[r2SCAN] WPO4 (space group Amm2): ΔEf = -1.96 eV atom⁻¹
[r2SCAN+U] KCrTi2O6 (space group C2/m): ΔEf = -2.90 eV atom⁻¹
[r2SCAN] ScMnAl (space group Imma): ΔEf = -0.40 eV atom⁻¹
[r2SCAN] ScW2O6 (space group P42/mnm): ΔEf = -2.56 eV atom⁻¹